## Ir2PtAl4 in C2/m
r2SCAN results
remark: doubtful: it includes the strain energy of another functional's geometry
energy of mixing from Ir3Al4 and Pt3Al4 in the C2/m structure: -0.628 meV/atom